crystal, symmetry, system, method, substitution energy [eV]
Ga3AlP2As2, P1, "Pb substituting for Al, 1 in 4", MACE-MPA-0+D3(BJ) (machine-learned potential), 2.1